Simulation summary

hydroxylated monoclinic HfO2(-111), with 2.3 terminal OH and 2.3 bridging OH per nm², ordered monolayer of the aminosilane C22H49NSi (O-H* + R-SiMe2(NMe2) → O-SiMe2R* + HNMe2, R = octadecyl), 2.29 molecules per nm², 1 per cell by optB88-vdW on rev-vdW-DF2 geometries (remark: this kind of calculation missed its lab check; such changes were mostly too negative) -> change in work function on coating (the step in the vacuum level, with no band bending) -0.37 eV
clean alpha-Al₂O₃ (11̄02), ordered monolayer of the thiol C12H26S (R-SH → RS* + H*, R = dodecyl, H* on a surface anion), 4.11 molecules per nm², 1 per cell by r²SCAN+rVV10 on rev-vdW-DF2 geometries (remark: this kind of calculation missed its lab check; such changes were mostly too negative) -> change in work function on coating (the step in the vacuum level, with no band bending) 0.32 eV
clean Al(111), ordered monolayer of the alkyne C8H6 (R-C≡CH → RCC* + ½ H2, R = phenyl), 4.15 molecules per nm², 2 per cell by rev-vdW-DF2 (remark: this kind of calculation missed its lab check; such changes were mostly too negative; a thicker slab binds a little more weakly) -> change in work function on coating -0.82 eV
bare RuAl(110), ordered monolayer of the thiol C11H25NS (R-SH → RS* + ½ H2, R = 11-aminoundecyl), 3.99 molecules per nm², 1 per cell by rev-vdW-DF2 (remark: this kind of calculation missed its lab check; r2SCAN+rVV10's magnetism here may be an artefact; such changes were mostly too negative) -> change in work function on coating -0.44 eV
clean Rh(111), ordered monolayer of the phosphonic acid C6H6F9O3P (R-PO(OH)2 → RPO3H* + ½ H2, R = 1H,1H,2H,2H-perfluorohexyl), 2.68 molecules per nm², 1 per cell by r²SCAN+rVV10 on rev-vdW-DF2 geometries (remark: this kind of calculation missed its lab check; such changes were mostly too negative) -> change in work function on coating -0.02 eV
clean AlN(101̄0) surface, ordered monolayer of the amine C8H19N (R-NH2 → RNH2*, R = octyl), 4.32 molecules per nm², 2 per cell by BEEF-vdW on rev-vdW-DF2 geometries (remark: this kind of calculation missed its lab check; such changes were mostly too negative; protons moved, so the layer isn't quite the equation's product) -> change in work function on coating (the step in the vacuum level, with no band bending) -0.14 eV
clean ZrN(100) surface, ordered monolayer of the amine C18H39N (R-NH2 → RNH2*, R = octadecyl), 4.77 molecules per nm², 1 per cell by BEEF-vdW on rev-vdW-DF2 geometries (remark: this kind of calculation missed its lab check; such changes were mostly too negative; its size may be too small, as electrons can leak through the layer) -> change in work function on coating -0.80 eV
rutile TiO₂, clean (110) surface, ordered monolayer of the thiol C7H8S (R-SH → RS* + H*, R = benzyl, H* on a surface anion), 3.49 molecules per nm², 2 per cell by r²SCAN+rVV10 on rev-vdW-DF2 geometries (remark: this kind of calculation missed its lab check; sensitive to the slab's thickness; such changes were mostly too negative; protons moved, so the layer isn't quite the equation's product) -> change in work function on coating (the step in the vacuum level, with no band bending) -1.21 eV
rutile SnO₂, clean (110) surface, ordered monolayer of the alcohol C10H5F17O (R-OH → RO* + H*, R = 1H,1H,2H,2H-perfluorodecyl, H* on a surface anion), 3.11 molecules per nm², 2 per cell by rev-vdW-DF2 (remark: this kind of calculation missed its lab check; sensitive to the slab's thickness; such changes were mostly too negative) -> change in work function on coating (the step in the vacuum level, with no band bending) 0.08 eV
clean TiN(100) surface, ordered monolayer of the carboxylic acid C8H8O2 (R-COOH → RCOO* + ½ H2, R = benzyl), 3.2 molecules per nm², 2 per cell by r²SCAN+rVV10 on rev-vdW-DF2 geometries (remark: this kind of calculation missed its lab check; such changes were mostly too negative) -> change in work function on coating 0.37 eV
bare ZnO(101̄0) in the wurtzite structure, ordered monolayer of the thiol C2H6S (R-SH → RS* + H*, R = ethyl, H* on a surface anion), 2.98 molecules per nm², 1 per cell by rev-vdW-DF2 (remark: this kind of calculation missed its lab check; such changes were mostly too negative) -> change in work function on coating (the step in the vacuum level, with no band bending) -1.13 eV
clean Au(111), ordered monolayer of the alkyne C12H5F17 (R-C≡CH → RCC* + ½ H2, R = 1H,1H,2H,2H-perfluorodecyl), 3.43 molecules per nm², 1 per cell by optB88-vdW on rev-vdW-DF2 geometries (remark: this kind of calculation missed its lab check; such changes were mostly too negative; noisy by about 0.05 eV; without the herringbone reconstruction) -> change in work function on coating -0.35 eV